Compound  Method  Remark  Result
Mo (110) contact to 1L-SnSe  r²SCAN+rVV10 with HSE06 band edges  the sheet didn't stay whole; this method failed a lab check: a barrier's change between two contacts, against spectra  n-type SBH 0.498 eV; p-type SBH 1.047 eV
Pm$\bar{3}$m ScAl$_{3}$ (111) on P3$_{1}$21 GaPO$_{4}$ (0001)  r²SCAN+rVV10  -  smallest cross-interface atomic separation 1.85 angstrom